Computed values

compound, space group, case, theory, remark, result
Sr2Zn7In, P-4m2, "neutral Sr vacancy, 30-atom cell, from the pure elements", LDA, doubtful: it includes the strain energy of another functional's geometry, E_f 4.37 eV
La₂FeAlO₆(100), I4/m, t_film = 5.4 Å, HISS, not the ground state; doubtful: the result may have an error that comes from the set-up or the analysis, highest spin magnetic moment among all atomic sites 4.043 μ_B